Computed values

Ti substituting for Si at the (101) twin boundary in MnP-type NiSi, 0.99 solute atoms per nm²; r2SCAN (remark: a lower structure may exist); shortest Ti–Ni interatomic distance 2.41 angstrom; shortest Ti–Si interatomic distance 2.77 angstrom; Bader charge qB of the Ti impurity 1.48 e; grain boundary expansion relative to the clean boundary, measured along the boundary normal 0.03 angstrom